When ordered CsMg₀.₅Cd₀.₅AgS₂ (C222, #21) (on the lattice of Cs2MgZnAg2S4) is calculated with HSE, the mean distance to the nearest neighbour is 2.652 Å and the mean distance from the Cd site to its 4 nearest neighbours is 2.561 Å.